AlRuO₄ (space group I4₁md) / r²SCAN / enthalpy of formation: -1.99 eV per atom
Cu2PdO3 (space group C2/c) / r²SCAN / enthalpy of formation: -0.73 eV per atom
ScPdAs (space group P-62m), compare: structure / GGA-PBEsol / volume calculated with the PBEsol functional: 16.67 Å³ per atom / formation energy calculated with the PBEsol functional: -1.170 eV per atom
ScTiCu₂ (space group Fm3̄m) / r²SCAN / enthalpy of formation: -0.12 eV per atom
Ti₂Ta₇Ir₁₁ (space group P4/mmm) / GGA-PBE / crystallographic density D_x: 18.37 g/cm^3 / energy relative to competing phases: 40 meV atom⁻¹ / E_coh: 8.03 eV per atom / electronic density of states at the Fermi level N(E_F): 0.82 per eV per atom
MnPSe3 (space group R-3) / r2SCAN+rVV10 / enthalpy of formation: -0.50 eV per atom
HfBr2Cl (space group Amm2) / HSEsol / theoretical bandgap energy: 0.87 eV
CsRbAu2O2 (space group Immm) / HSE / theoretical E_g (direct): 2.66 eV
YCuSe₂ (space group C2/m) / HSE / enthalpy of formation: -1.46 eV per atom
MnHfF₆ (space group Fm3̄m) / r2SCAN+U / max. atomic moment: 4.29 μ_B / saturation magnetization: 0.00 T / energetic preference for ferromagnetism over the lowest-lying alternative ordering: -1 meV per magnetic atom
LiRu₂O₄ (space group Fd3̄m) / r²SCAN / enthalpy of formation: -1.34 eV per atom
Rb₂Ni₅Se₅ (space group Immm) / r²SCAN / enthalpy of formation: -0.57 eV per atom
Cs4Na4Ir2O9 (space group C2/m) / r²SCAN / crystallographic density D_x: 5.61 g/cm^3 / E_coh: 3.75 eV per atom
Ba₅Ge₃ (space group I4/mcm) / r²SCAN / crystallographic density D_x: 4.92 g/cm^3 / energy relative to competing phases: 24 meV atom⁻¹ / E_coh: 3.36 eV per atom / electronic density of states at the Fermi level N(E_F): 0.32 per eV per atom
Ti₆Co₁₆Si₇ (space group R3̄m) / r²SCAN / atomic volume: 11.5 Å³ per atom
CsLiCdTe₂ (space group P4₂/mmc) / r²SCAN / atomic volume: 34.6 Å³ per atom